Calculated properties

crystal  system  theory  result
gaseous Nb(O)H⁺  doublet, cation of: hydridooxoniobium  ωB97X-D3(BJ)  zero-point energy 0.230 eV
gaseous GeCl(OH)3  name: chlorotrihydroxygermane  ωB97X-D3(BJ)  zero-point energy 1.165 eV; lowest harmonic wavenumber 77 cm-1; highest harmonic wavenumber 3896 cm-1
gaseous Nb(SiH3)Cl4⁺  doublet, rearranged, cation of: tetrachloro(silyl)niobium  ωB97X-D3(BJ)  zero-point energy 0.868 eV
gaseous Y(SH)  name: (sulfanyl)yttrium  ωB97X-D3(BJ)  zero-point energy 0.215 eV